{"formula": "H2O2* on Ir(111) with C5H5 preadsorbed at 1.9 nm⁻²", "case": "lateral cell area: 1.61 nm²", "xc": "rev-vdW-DF2", "remark": "the layer has a lower arrangement that the search missed", "smallest bond length between O of the adsorbate and Ir of the surface [Å]": 2.29, "maximum O–H bond distance in the adsorbate [Å]": 1.00, "O–O bond distance in the adsorbate [Å]": 1.49}